DFT results

Calculations on a freestanding sheet of MoSe$_{3}$TeW (Pmn2$_{1}$) (1 layer) with rev-vdW-DF2 (remark: doubtful) yield an electron affinity of 4.2 eV.
Measurements on MoS2 (P63/mmc) find an electron affinity of 4 eV. With DFT (LDA), we obtain for a freestanding sheet of 3R-molybdenum disulfide (1 layer) an electron affinity of 4.2 eV.
Calculations on a sheet of CdI2 with rSCAN yield an electron affinity of 3.9 eV.
With PBE+D3(BJ), we obtain for a freestanding sheet of SSeSn (Cm) (1 layer) (remark: doubtful) an electron affinity of 5.1 eV.
Experimentally, Ta2O5 (phase not stated) has an electron affinity of 3.3 eV. With DFT (PBEsol), we obtain for the (010) face of tantalum pentoxide (Pmmn) (13.1 Å film) an electron affinity of 4.9 eV.
Calculations on a freestanding sheet of PS$_{3}$Sn with DFT (PBEsol) yield an electron affinity of 4.3 eV.
In experiments on ZnS (zincblende, F-43m), the electron affinity is 3.9 eV. Calculations on the (10-10) face of 6H-zinc sulfide (P6$_{3}$mc) (11.1 Å film) with HSE06@PBE yield an electron affinity of 3.9 eV.
Calculations on the (100) face of Al$_{2}$Ga$_{2}$InSb$_{5}$ (Imm2) (8.9 Å film) with DFT (PBE) yield an electron affinity of 3.9 eV.
Calculations on the (100) face of N$_{2}$SnSr (P4/nmm) (4.0 Å film) with TPSS yield an electron affinity of 2.9 eV.
Calculations on the (001) surface of CoSbS (P213) (8.6 Å film) with DFT (LDA) yield an electron affinity of 4.7 eV.
With rVV10, we obtain for a sheet of NbSnS3Se (Cm) (2 layers) an electron affinity of 5.7 eV.
Calculations on the (100) face of AlN$_{4}$Sc$_{3}$ (I4/mmm) (11.0 Å film) with DFT (r2SCAN) yield an electron affinity of 2.9 eV.
With DFT (PBE), we obtain for a (11-20) surface slab of AsPSiZn (about 8 Å thick (on the ordered crystal's own axes), with Bi for the outermost As) an electron affinity of 4.0 eV.
In the lab, the (110) surface of GaP (F-43m) shows an electron affinity of 3.45 eV (single crystal, (110) face, cleaved surface, approximate preliminary value, photoemission). With PBE0@PBE, we obtain for the (110) face of gallium phosphide (3.9 Å film) an electron affinity of 3.1 eV.
With DFT (LDA), we obtain for a freestanding sheet of BiSbTe$_{3}$ (R3m) (2 layers) an electron affinity of 4.6 eV.
Calculations on the (010) face of Be$_{4}$Mg$_{2}$NP$_{3}$ (Cm) (3.5 Å film) with DFT (PBEsol) yield an electron affinity of 3.0 eV.